First-principles data

AlInB2Sb4 in P-4m2, 1 + 1 superlattice | r²SCAN | crystallographic density Dx 5.445 g/cm^3 | average nearest-neighbor distance ⟨dNN⟩ 2.458 Å | cell parameter a 4.051 Å | c-axis lattice parameter 12.09 Å | average distance d_avg from In to the 4 nearest atoms 2.755 Å | average distance d_avg from Al to the 4 nearest atoms 2.624 Å
ordered Ga₀.₅Al₀.₅P in No. 160 | PBEsol | crystallographic density Dx 3.246 g/cm^3 | average nearest-neighbor distance ⟨dNN⟩ 2.361 Å | cell parameter a 3.857 Å | c-axis lattice parameter 18.90 Å | average distance d_avg from Ga to the 4 nearest atoms 2.361 Å
ordered MgSe₀.₅S₀.₅ in No. 123, superlattice period 3 + 3 | r²SCAN | crystallographic density Dx 3.492 g/cm^3 | average nearest-neighbor distance ⟨dNN⟩ 2.603 Å | cell parameter a 3.775 Å | c-axis lattice parameter 15.98 Å | average distance d_avg from Se to the 6 nearest atoms 2.697 Å | average distance d_avg from S to the 6 nearest atoms 2.638 Å
W₂VCrN₄ in No. 25, superlattice period 2 + 2 | PBE | crystallographic density Dx 11.63 g/cm^3 | average nearest-neighbor distance ⟨dNN⟩ 2.109 Å | cell parameter a 2.804 Å | b-axis lattice constant 11.09 Å | c-axis lattice parameter 4.836 Å | average distance d_avg from V to the 6 nearest atoms 2.118 Å